Calculated properties

formula; symmetry; system; theory; remark; result
germanium-doped Hf0.5Zr0.5O2 in the polar Pca2_1 phase, Ge on 6.25% of cation sites; -; ε = -1% (biaxial), (001) film, Hf15Zr15Ge2O64 SQS supercell, uniform P reversal along the tetragonal-mediated path; r²SCAN+rVV10; "this method missed its lab check; real films switch at far lower fields"; "intrinsic coercive field for forward switching, from the steepest slope of the energy path 8.7 MV/cm; backward-switching intrinsic E_c, from the steepest gradient of the energy–polarization path 10.5 MV/cm"
quartz (SiO2); P3221, trigonal; C_Si-C_Si complex, charge +1, C1 symmetry, local vibrational mode: the 3rd highest of 5; r2SCAN; -; "mode kinetic energy fraction on the defect C with the longer nearest-neighbor C–O distance 0.66; fraction of the mode's kinetic energy on one O atom 1.28 Å from the defect C atom 0.13; fraction of the mode's kinetic energy on one O atom 1.29 Å from the defect C atom 0.12; fraction of the mode's kinetic energy on one O atom 1.27 Å from the defect C atom 0.05; angle between the c axis and the displacement of the defect C atom farther from its nearest O 64 degrees"
sinoite (Si2N2O); -; V_Si-F_O complex, charge -3, atom: N with 2 Si at 1.61 Å, 1.9 Å from the defect; HSE06 ΔSCF on r²SCAN geometries; such values missed their lab check; N 1s BE shift vs. pristine crystal -4.76 eV
Al in place of Hf at the 180° domain wall on (100) in polar orthorhombic (Pca21) HfO2; -; with the tetragonal pattern kept and the polar layers in register, charge -1, defect at (0, 0, 0) of the non-polar parent's cell, one defect per 51 Å² of wall, wall moving with oxygen staying in its cation tetrahedron; r²SCAN+rVV10; "not checked against measurements; the fixed cell favours places midway through a step; depends on the cell's width; uncorrected for its images' field, which can attract the wall"; "domain-wall step barrier through the defect, easier direction 0.204 eV; barrier to the wall stepping through the defect in the less favorable direction 0.206 eV; overall activation energy for the domain wall to cross the defect, easier direction 0.398 eV; E_a for domain-wall motion past the defect (overall, hard direction) 0.408 eV"
Si0.5Ge0.5 (001) 2x1, clean, fully strained to Si, in-plane strain −2.0%; -; "reaction SiH4(g) → SiH3* + H* (dissociative adsorption; SiH3 goes to the Si atom and H to the Ge atom) at the two atoms of one dimer (bare Si and bare Ge), surface cell area 2.36 nm²"; r²SCAN+rVV10; "this method missed its lab check on barriers; one random arrangement of the alloy"; "forward reaction barrier from the adsorbed state 0.49 eV; transition-state energy relative to the separated reactants 0.14 eV; backward reaction barrier 2.03 eV; overall energy barrier (largest rise from any state to a later one) 0.49 eV"
non-crystalline In–Ga–Zn oxide with [In]:[Ga]:[Zn] = 2:3:1; -; "Zn atom (neighbours O at 1.95, 2.11, 2.15, 2.26 and 2.38 Å; H at 1.76 Å; nearest metal Ga at 3.08 Å; 1.76 Å from the defect) at interstitial H (charge 0; as H on metal; nearest metals Zn at 1.8 Å, Ga at 2.6 Å, Ga at 2.7 Å, Ga at 2.9 Å and Zn at 3.1 Å)"; HSE06 on r²SCAN geometries; "a learned potential made the glass; the isotropic part lacks core polarization; this form is never the stable one in HSE06"; "⁶⁷Zn isotropic hyperfine parameter A_iso 35.0 MHz; principal ⁶⁷Zn hyperfine coupling constant of smallest magnitude 24.1 MHz; zinc-67 principal hyperfine parameter A of intermediate magnitude 28.9 MHz; ⁶⁷Zn hyperfine principal value (largest in magnitude) 52.0 MHz"
CaSi; Cmcm, orthorhombic; off-stoichiometric, +0.2 at.% Ca; r²SCAN + dilute-defect thermodynamics; "this method missed its lab check on diffusion in compounds; a lower path may exist; uses lower magnetic states in which it wasn't relaxed"; "apparent c-axis diffusion activation energy at 300 °C, Si antisite–vacancy complex mechanism, formation plus migration 8.38 eV; c-axis effective activation energy for diffusion mediated by Si interstitials at 300 °C, E_f + E_m 4.29 eV"
dissociation of adsorbed CH3CH into adsorbed CH3C and adsorbed H on the Ru/Si-terminated (110) surface of CsCl-type RuSi; -; -; harmonic transition-state theory on optB88-vdW//rev-vdW-DF2; the same calculation in rev-vdW-DF2 missed its lab check on barriers; "200 °C forward rate constant, log10(k/s⁻¹) 11.7; 300 °C forward rate constant, log10(k/s⁻¹) 12.0; 400 °C forward rate constant, log10(k/s⁻¹) 12.2; base-10 logarithm of the per-site reverse rate constant in s⁻¹ at 300 °C and unit coverages 9.4"
SiO2/Si(001) interface; -; Si dangling bond (backed by three Si, a centre of the Pb family) near the interface, 0.9 Å into the Si from interface 1, total charge +1, reaction: Si-H + H in a bond of the channel → bare Si + H2; HISS; "one path at one site in one model; the H2 is bound to the site; may include a change elsewhere in the stack; the same calculation in HSE06 missed its lab check"; "forward activation energy 1.56 eV; activation energy for the reverse reaction, E_a,r 0.60 eV; ΔE_rxn 0.96 eV"
gaseous PbS; -; name: lead monosulfide; PBE0-D3(BJ)//ωB97X-D3(BJ); not checked against measurements; "vertical ionization potential 9.02 eV; AIE 8.72 eV; EA_vert 1.00 eV; EA (adiabatic) 1.14 eV; vertical detachment energy of the anion 1.18 eV"
H atom transfer from adsorbed W(OH) to the Si-terminated (112) surface of tetragonal WSi2, leaving WO*; -; -; optB88-vdW//rev-vdW-DF2; this method puts whole depositions too far uphill; energy change of the surface reaction, each species adsorbed on its own -0.50 eV
product complex of the gas-phase ligand exchange Pt(MeCp)(CH3)3 + AlH(CH3)2 → PtH(MeCp)(CH3)2 + Al(CH3)3; -; singlet state; PW6B95-D3(BJ)//ωB97X-D3(BJ); not checked against measurements; relative enthalpy at 298 K (vs. separated reactants) -104.4 kJ mol⁻¹
coincidence interface of Ru(0001) with Ta-terminated WC-type TaN(0001); -; 16:13 lattice match, 13.9° rotation, strains of 2.2% and 2.2% in TaN; r2SCAN; an idealized interface; "lowest formation energy of an interfacial Ru vacancy (against bulk Ru) 1.40 eV; lowest formation energy of an interfacial Ru interstitial (against bulk Ru) 4.46 eV"
amorphous InGaZnO4 of low density (4.75 g/cm³); -; "Zn atom (bonded to 3 O; 3.90 Å from the defect) at an O vacancy holding one H (charge -1; as H on metal; the missing O was bonded to 2 In and 1 Ga; nearest metals Ga at 1.8 Å, In at 2.2 Å, Zn at 2.7 Å, Ga at 3.0 Å and In at 3.2 Å)"; r2SCAN; "such values missed their lab check; a learned potential made the glass; it may ionize in a larger cell; metals trap two of the electrons, and in HSE06 such forms are almost never as stable as charge +1"; "C_Q(⁶⁷Zn) 49.4 MHz; electric-field-gradient (EFG) asymmetry η 0.66"
Co(0001) with an adatom; -; reaction Co* + CO(g) → Co(CO)* at the added Co atom (originally bonded to 3 Co), surface unit cell of 1.31 nm²; r²SCAN+rVV10; "not checked against measurements; a state may be metastable"; energy change on ligand uptake -1.47 eV
single W atom on unsupported pristine trigonal-prismatic (1H) monolayer WSe2 at 2% equibiaxial tensile strain; -; -; r²SCAN+rVV10; "this method missed its lab check; the top is a crossing of two electronic states"; "E_TS (through-sheet penetration, free atom = 0) -0.96 eV; transition-state energy of through-layer migration, bulk tungsten as reference 7.40 eV"
interstitial F at the metastable form of the coincidence interface of Al-terminated θ-CuAl2(001) with Ta-terminated WC-type TaN(0001); -; one impurity atom per 1.08 nm², near-coincidence match of 3:15 surface cells, in-plane rotation 15°, misfit accommodated by straining TaN 0.1% and -3.7%; RPBE; "the same calculation in r2SCAN missed its lab check; an idealized interface, with no sites tried inside the TaN; the clean interface may be only metastable; the conductor would break within itself first; the fracture surfaces are metastable"; Rice-Wang embrittlement energy per solute atom, signed negative for embrittlers and positive for cohesion enhancers, solute ending up on the TaN fracture surface -1.07 eV
F-terminated amorphous Al2O3 (7.2 F nm⁻²); -; "surface Al atom (bonded to F and 4 O, and to O of the adsorbate; 1.7 Å below the adsorbate-free surface's top heavy atom) beside intact adsorbed H2O, at a coverage of 0.90/nm²"; HSE06 ΔSCF on r²SCAN+rVV10 geometries; "its lab check passed, but had no case like this; one small patch, and a learned potential made the glass; the surface is metastable, as it has a lower form; a bond of the surface opens"; E_B(Al 2p3/2) − E_B(substrate Al 2p3/2) 0.73 eV
SiF3N(CH3)2* → N(CH3)2* + SiF3* on Ni-terminated δ-Ni2Si(100) (b < a < c); -; -; RPBE//rev-vdW-DF2; DFT didn't follow the whole path; "activation energy (E_a) relative to the adsorbed reactant state 1.20 eV; transition-state energy referenced to the vapour-phase reactant 1.18 eV"
3C polytype of SiC (F-43m) with nitrogen substituting for 6.25% of the silicon at a dopant density of 3.0×10²¹ cm⁻³; -; periodically repeated neutral impurity with 3m point symmetry, at the pure host's r2SCAN lattice constants, SOC not included; r2SCAN; "not checked against measurements; the valence band edge is ill-defined"; "computed center of gravity of the majority-spin in-gap impurity band relative to the valence-band maximum 1.05 eV; computed E_min − E_VBM for the majority-spin impurity band in the gap 0.67 eV; computed upper limit of the majority-spin band of impurity gap states above the valence-band maximum (VBM) 1.30 eV; occupancy of the majority-spin in-gap impurity band 100 %; dopant (N) contribution to the spin-majority defect band in the gap 36 %; combined contribution of the sites adjacent to the N dopant to the spin-majority defect band in the gap 32 %"
orthorhombic HfO2 (Pbcn, nonpolar) with cation substitution levels of 3.12% La and 3.12% Al and a compensating O-site vacancy fraction of 1.56%; -; zero pressure, one Hf30LaAlO63 SQS; HSE06 on r²SCAN+rVV10 geometries; not checked against measurements; ΔE vs. Pca2_1 5.7 meV per formula unit
Si(100)-(2×1):H,OH with one of each on every dimer and all OH along the same edge of the row; -; "O atom (bonded to C and Al; accepting an H bond from O) of intact adsorbed AlMe2(OiPr), at a coverage of 0.85/nm²"; PBEsol ΔSCF on r²SCAN+rVV10 geometries; its lab check passed, but had no case like this; oxygen 1s ionisation energy referred to the adsorbate-free surface's vacuum level after calibration against a single measured line 535.46 eV
TaN(001)–amorphous Al2O3–TaN(001) junction; -; "N atom (bonded to 1 Al at 2.06 Å and 5 Ta at 2.21 to 2.35 Å; in the electrode's outer plane) in a stack"; LAK ΔSCF on r²SCAN geometries; "atoms' shifts narrowly missed their lab check; one small model of the interface; the stack has a lower, rebuilt form"; "Fermi-level-referenced N 1s binding energy (calibrated with one measured line) 397.78 eV; N 1s core-level shift relative to the mean binding energy inside the electrode -0.18 eV"
β-phase Ga2O3 (C2/m) doped on O sites to F/(F + O) = 1.67 at.% (9.5×10²⁰ F atoms/cm³); -; uncharged dopants in a regular array, each next to 3 gallium atoms (1 in tetrahedral positions), r2SCAN lattice as before doping, mirror-only site symmetry, SOC ignored; LAK on r²SCAN geometries; "not checked against measurements; another form is close in energy, and other methods may prefer it"; "penetration of the Fermi level into the rigid conduction band of the undoped host filled with as many electrons 1.024 eV; N(E_F) of the undoped host with rigid bands filled to the same electron concentration 1.7e+21 per eV per cm³"
amorphous In-Ga-Zn oxide (In:Ga:Zn = 5:1:3); -; "In atom (neighbours O at 2.10, 2.11, 2.12, 2.12 and 2.17 Å; nearest metal In at 3.03 Å), defect-free, quenched sample 2"; LAK ΔSCF on r²SCAN geometries; "not checked against measurements; a learned potential made the glass"; In 3d core-level binding energy shift relative to the In average in the defect-free film -0.04 eV
bare rutile TiO2(110); -; ligand transfer O* + SO2Cl2 → O-SO2Cl* + Cl*, which hands Cl to a top Ti atom (originally bonded to 5 O), 1.15 nm² cell; RPBE//r²SCAN+rVV10; "not checked against measurements; sensitive to the slab's thickness"; "ΔE_ads before reaction (negative if bound) 0.26 eV; reaction energy from the separated reactants to the product -0.76 eV"
Hf0.5Zr0.5O2:(In,Nb) in the polar Pca2₁ phase, on 12.5% and 12.5% of cation sites respectively; -; mechanically free, single SQS configuration Hf12Zr12In4Nb4O64, uniform polarization flip, spacer layers turn polar and polar layers turn into spacers; r²SCAN+rVV10; "this method missed its lab check; another path to the same state is lower; real films switch at far lower fields"; "intrinsic coercive field for forward switching, from the steepest slope of the energy path 10.6 MV/cm; backward-switching intrinsic E_c, from the steepest gradient of the energy–polarization path 11.2 MV/cm"
bare C54-TiSi2(001); -; "reaction AcOH → OAc* + H* (by O-H scission, with further changes of bonds; AcOH = acetic acid), 1.57 nm² cell, gas at 10 Pa"; transition-state theory on optB88-vdW//r²SCAN+rVV10; "r2SCAN+rVV10 missed its lab check on sticking probabilities; its electronic state is in doubt; other bonds change too; the slab has a lower form"; "log k_b (base 10, backward reaction, s⁻¹) at 250 °C 0.3; decadic logarithm of the reaction probability per incident molecule at 250 °C 0.0"
NiSi; Pnma, orthorhombic; MnP prototype, lattice parameters b < a < c, [001] compression with the remaining stresses relaxed to zero; RPBE; "not checked against measurements; the structure may change to another form before the highest stress; the functionals may not fail in the same way; not well converged with the k-mesh, so an early peak may not be real; the crystal gives way abruptly"; "theoretical compressive strength at the first true-stress peak 26.6 GPa; compressive engineering strain at peak stress 26 %"
diamond-cubic Ge; Fd-3m; B on Ge's site next to a vacancy of Ge, at the measured lattice, charge 0, spin 1/2, about Cs symmetry, nucleus: Ge with 4 Ge at 2.45 to 2.48 Å, 5.95 Å from the atom with the most spin, mean of 2 alike; DD-PBE0 on HSE06 geometries; sensitive to the k-mesh; Voronoi spin population of the atom 0.026 electrons
the gas-phase dissociative ionization e⁻ + In(hmds) → In⁺ + hmds + 2 e⁻; -; hmds: bis(trimethylsilyl)amido; ωB97M-V//ωB97X-D3(BJ); not checked against measurements; thermodynamic threshold (T = 0 K) 9.26 eV
4H-SiC; -; V_C-As_Si complex, on the hexagonal C and hexagonal Si sites, net moment 0 μB at charge +1 and 1 μB at charge 0; r2SCAN; such energies were too low in their lab check; "photon energy of vertical emission on electron capture at charge +1, if radiative 0.42 eV; vertical electron photoionization energy of the defect in charge state 0 1.50 eV; vertical luminescence energy for valence-band hole capture, initial defect charge 0 1.11 eV; vertical hole photoionization energy of the defect in charge state +1 2.18 eV"